Calculated properties

1. amorphous InGaZnO$_{4}$ with a low mass density of 4.75 g cm⁻³, O atom (bonded to 1 In, 1 Ga and 1 Zn; 2.90 Å from the defect) at an O vacancy holding two H (charge +2; as one H on metal and a hydroxyl; the missing O was bonded to 2 In and 1 Ga; nearest metals Ga at 1.7 Å, In at 2.0 Å, In at 2.3 Å, In at 3.6 Å and Zn at 4.6 Å): LAK on r2SCAN geometries (remark: such values missed their lab check; a learned potential made the glass; the sign means little, as η is near 1) ¹⁷O quadrupole coupling constant (C_Q) -4.65 MHz